Computed values

Task: estimate the rVV10 result for triclinic C12H10N2Te2 (space group P1) (at p = 1.5 GPa).
Answer: volume per atom 10.8 A^3/atom

Q: What does DFT (LDA) give for LaCuGa3 (space group I4mm) (+2% uniaxial strain along [110])?
A: The electronic density of states near the Fermi level (within about 0.2 eV) is 0.356 states/eV per atom.

Q: What does DFT-r2SCAN give for LaFe4Al8 (space group I4/mmm) (at 5 GPa)?
A: The volume per atom is 14.6 A^3/atom.

Task: estimate the DFT-HSE06 result for orthorhombic MgB4 (space group Pnma) (+2.4% equibiaxial strain in (100)).
Answer: distance from boron to the furthest atom in its first coordination sphere 1.835 angstrom and lattice strain perpendicular to the (100) planes -1.921 %

Q: What does DFT-PBEsol give for rhombohedral Sr4IrAg3 (space group R-3m)?
A: The lowest optical-branch frequency at the BZ center (negative for an imaginary mode) is 46.09 cm⁻¹.

Task: estimate the DFT-PBEsol result for orthorhombic SnGe2 (space group C2221).
Answer: volume per atom 23.4 A^3/atom

Task: estimate the HSE12s result for orthorhombic W2VSnS8 (space group Imm2) (-0.75% equibiaxial strain in (010)).
Answer: highest spin magnetic moment among all atomic sites 1.643 Bohr magnetons

Q: What does EAM (force field) give for TiNi2Al5 (space group I4/mmm) (remark: doubtful: it relaxed to a cell whose proportions differ from the given one's by over 8%)?
A: The C44 is 40.83 GPa, the ν_VRH is 0.310, the longitudinal wave velocity of the polycrystalline aggregate is 5.319 km s⁻¹, the polycrystalline transverse sound velocity is 2.793 km s⁻¹ and the θD^el is 372.4 K.

Task: estimate the rVV10 result for monoclinic C6Cl4O2 (space group P21/c) (remark: doubtful).
Answer: effective mass of electrons 3.51 mₑ

Task: estimate the DFT (LDA) result for L21 ZrCo2Ga.
Answer: volume per atom 13.0 A^3/atom

Q: What does DFT-PBEsol give for monoclinic ordered Sn0.25Si0.75O2 (space group C2) (+3% equibiaxial strain in (001)) (remark: doubtful: the cell's symmetry or starting geometry may have kept it from a lower structure)?
A: The direction-averaged hole mass mh (harmonic mean) is 2.730 mₑ and the E(ε) − E(0) is 1.617 meV per atom.

Q: What does HSE06+D3(BJ) give for triclinic C6H11NO2 (space group P-1) (uniaxially strained by +0.5% along [010]) (remark: doubtful: a label or description may not fit the structure that was computed)?
A: The effective mass of electrons is 2.07 mₑ.

Task: estimate the PET-MAD-S 1.6 (machine-learned potential) result for monoclinic B6P5As (space group Cm).
Answer: θD^el 949.7 K

Task: estimate the WC result for triclinic Sr4PSbICl (space group P-1) (P-1 ordering) (remark: doubtful: it includes the strain energy of another functional's geometry).
Answer: enthalpy of formation -1.64 eV per atom

Q: What does DFT-r2SCAN give for orthorhombic BaMgZnBi2 (space group Cmc21)?
A: The enthalpy of formation is -0.57 eV per atom.

Task: estimate the PET-MAD-S 1.6 (machine-learned potential) result for monoclinic ordered In0.5Ga0.5Al4As2Bi3 (space group Pm).
Answer: volume per atom 28.9 A^3/atom

Q: What does MACE-MPA-0 (machine-learned potential) give for tetragonal Rb3RhO4 (space group I4/mmm)?
A: The enthalpy of formation is -1.20 eV per atom.

Task: estimate the DFT-HSE06 result for tetragonal MnCoGa (space group I4mm) (remark: doubtful).
Answer: enthalpy of formation -0.29 eV per atom

Task: estimate the PET-MAD-S 1.6 (machine-learned potential) result for monoclinic Si2Te5 (space group C2/m).
Answer: lowest optical-branch frequency at the BZ center (negative for an imaginary mode) 44.65 cm⁻¹

Q: What does DFT-r2SCAN give for CdHgOTe (space group P-4) (-1.5% biaxial strain in the (001) plane)?
A: The lattice strain perpendicular to the (001) planes is 2.339 %.

Task: estimate the DFT-PBEsol result for rhombohedral K2FeSe2O6 (space group R-3m).
Answer: net spin moment 0.36 Bohr magnetons per atom

Q: What does DFT-PBEsol give for orthorhombic Co3PdNi4 (space group Pmm2)?
A: The volume per atom is 11.0 A^3/atom.

Q: What does PET-MAD-S 1.6 (machine-learned potential) give for La2AgAuO4 (space group P-1) (+2% uniaxial strain along [010], other dimensions held)?
A: The E(ε) − E(0) is 2.576 meV per atom and the uniaxial normal stress (compression negative) is 2.263 GPa.

Q: What does DFT-PBEsol give for triclinic Cu2HgSiS2TeSe (space group P1) ((001) plane strained biaxially by -4.5%, remaining dimensions unchanged)?
A: The calculated direct band gap is 0.522 eV.

Q: What does MACE-MPA-0 (machine-learned potential) give for tetragonal Ti4Ag3AuCd8 (space group I4/mmm)?
A: The volume per atom is 19.3 A^3/atom.

Q: What does DFT-r2SCAN give for orthorhombic BaAg2SiO3Se (space group Cmm2) (+1% equibiaxial strain in (100))?
A: The volume per atom is 18.1 A^3/atom.

Task: estimate the DFT-PBEsol result for rhombohedral HgPbSeTe (space group R3m) (remark: without LO-TO splitting).
Answer: top zone-centre optical mode 144 cm⁻¹

Q: What does DFT-PBEsol give for orthorhombic Ni3AgCuGa3 (space group Pmm2) (-0.75% equibiaxial strain in (100))?
A: The electronic density of states near the Fermi level (within about 0.2 eV) is 0.480 states/eV per atom, the E(ε) − E(0) is 0.946 meV per atom and the average in-plane normal stress (+ tensile, − compressive) is -1.516 GPa.

Task: estimate the PET-OMat-S (machine-learned potential) result for tetragonal Nb2MnRu3 (space group P4/mmm) (remark: not the ground state; without LO-TO splitting).
Answer: top zone-centre optical mode 251 cm⁻¹

Task: estimate the DFT-HSE06 result for tetragonal Rb4HfSe4 (space group I-42m) (+2.25% equibiaxial strain in (001)).
Answer: volume per atom 52.7 A^3/atom

Task: estimate the PET-OMat-S (machine-learned potential) result for hexagonal TaTiSi (space group P-62m) (remark: without LO-TO splitting).
Answer: top zone-centre optical mode 473 cm⁻¹

Q: What does DFT-r2SCAN give for rhombohedral Ta2V3W (space group R-3m)?
A: The a-axis length is 5.074 angstrom, the c lattice constant is 12.51 angstrom, the mass density is 12.48 g/cm^3, the average nearest-neighbor distance ⟨dNN⟩ is 2.685 angstrom, the shortest bond length from Ta to its first coordination sphere is 2.976 angstrom and the distance from tantalum to the furthest atom in its first coordination sphere is 3.115 angstrom.